Calculated properties

## hexagonal LiSnBr3 in P63
r2SCAN+rVV10 results
low-frequency dielectric constant: 27

## orthorhombic ZnSeS2 in Ama2
r2SCAN results
low-frequency dielectric constant: 10

## B2SO6 in C2
r2SCAN+rVV10 results
low-frequency dielectric constant: 4

## orthorhombic Ba(SCN)2 in Pmn21
r2SCAN results
low-frequency dielectric constant: 7

## tetragonal LiCuS in P4/nmm
r2SCAN results
low-frequency dielectric constant: 19

## tetragonal LaNbO4
r2SCAN results
low-frequency dielectric constant: 17
lab value: LaNbO4 (C2/c): static permittivity 19.3 (microwave dielectric ceramic)

## ZnSO4 in Cmcm
r2SCAN+rVV10 results
low-frequency dielectric constant: 9

## Al2SiO5 in Imm2
r2SCAN results
low-frequency dielectric constant: 4
lab value: Al2SiO5 (sillimanite, Pnma): static permittivity 11 (298 K)

## tetragonal Na2LiPS4 in I-42m
r2SCAN+rVV10 results
low-frequency dielectric constant: 10

## tetragonal Bi2ZrO4Cl2 in P4/mmm
r2SCAN+rVV10 results
low-frequency dielectric constant: 29

## rock salt BaO
r2SCAN results
low-frequency dielectric constant: 59
lab value: static permittivity 34 (298 K)

## orthorhombic perovskite BaCeO3 in Pnma
r2SCAN results
low-frequency dielectric constant: 29

## trigonal ThAg2As2 in P-3m1
HSE06 results
low-frequency dielectric constant: 24

## rhombohedral ScHO in R-3m
r2SCAN results
low-frequency dielectric constant: 21

## KTeO3 in Fm-3m
r2SCAN results
low-frequency dielectric constant: 109

## CsHgNbTe4 in I-4
r2SCAN results
low-frequency dielectric constant: 11